First-principles data

Task: estimate the mBEEF result for tetragonal Co1 Mg2 Sc2 (space group I4/mmm, #139).
Answer: total magnetic moment per atom 0.22 μB/atom

Task: estimate the r2SCAN meta-GGA result for the (100) surface of Fe5Ir (space group Cmmm) (8.1 Å film).
Answer: total magnetic moment per atom 2.50 μB/atom

Q: What does HISS give for triclinic Cl6 Hg1 K2 Mn1 (space group P-1, #2) (remark: not the ground state)?
A: The total magnetic moment per atom is 0.50 μB/atom.

Q: What does AM05 give for monoclinic Cd1 Fe2 Mn2 Ta1 (space group C2, #5)?
A: The total magnetic moment per atom is 0.76 μB/atom.

Q: What does DFT (PBEsol) give for the (110) monoclinic manganese gallate surface (space group C2/m, #12) (film thickness 8.6 Å) (remark: not the ground state)?
A: The total magnetic moment per atom is 0.71 μB/atom.

Q: What does r2SCAN meta-GGA give for tetragonal Fe4 Mo1 (space group I4/m, #87) (remark: doubtful)?
A: The total magnetic moment per atom is 1.79 μB/atom.

Task: estimate the rVV10 result for a 2D form of monoclinic Ag1 P2 S6 V1 (space group P2/c, #13) (1 ML) (remark: not the ground state).
Answer: total magnetic moment per atom 0.20 μB/atom

Task: estimate the r2SCAN meta-GGA result for the (001) orthorhombic Cr1 Hf2 N3 surface (space group Immm, #71) (film thickness 13.8 Å).
Answer: total magnetic moment per atom 0.52 μB/atom